Computed values

cubic KBr(100)/trigonal AgScSe2(10-10) by r2SCAN+rVV10 -> work of separation W_sep 0.252 J/m², minimum interfacial distance 2.70 Å, interfacial dipole shift -1.19 eV
Fm-3m NaCl(110) on P-4m2 InGaP2(112) [zincblende (110)], fit 3 by r2SCAN+rVV10 with HSE06 band edges -> valence band offset of NaCl with respect to InGaP2 -3.56 eV, conduction band offset of NaCl with respect to InGaP2 1.35 eV
HfO2 with a CrIr metal gate by r²SCAN (remark: a learned potential made the glass; this method failed a lab check: effective work function on HfO₂) -> effective work function (EWF) 4.38 eV
cubic LaSn3(110)/hexagonal BN(0001), fit 2 by r2SCAN+rVV10 (remark: this method failed a lab check: work of separation) -> work of separation W_sep 0.327 J/m²
cubic TiN(100) contact to rhombohedral RbErO2(0001) by r2SCAN+rVV10 with HSE06 band edges (remark: this method failed a lab check: a barrier's change between two metals on one substrate; 4f levels left out) -> Schottky barrier to the conduction band 4.34 eV, Schottky barrier to the valence band 0.753 eV
Zn2Mg6TeSe2S5 (space group P-4m2, #115) by r²SCAN -> shear modulus 22 GPa, E-modulus 59 GPa
tetragonal BiOCl(001)/cubic Cu3NbSe4(100) by r2SCAN+rVV10 -> minimum interfacial distance 2.36 Å
Cd0.3125Hg0.6875Te/Zn0.375Cd0.4375Mg0.1875Te, (001) orientation, at the in-plane lattice constant of CdTe by HSE06+SOC -> conduction band offset of Zn0.375Cd0.4375Mg0.1875Te with respect to Cd0.3125Hg0.6875Te 1.08 eV, valence band offset of Cd0.3125Hg0.6875Te with respect to Zn0.375Cd0.4375Mg0.1875Te 0.382 eV, calculated Eg(Hg0.6875Cd0.3125Te) 0.105 eV, calculated Eg(Zn0.375Cd0.4375Mg0.1875Te) 1.57 eV